Task: estimate the PBEsol result for Al₅AsSb₄ (No. 160) (+1% uniaxial strain along [1-100]) (remark: without LO-TO splitting).
Answer: highest optical phonon frequency at Γ 352 cm-1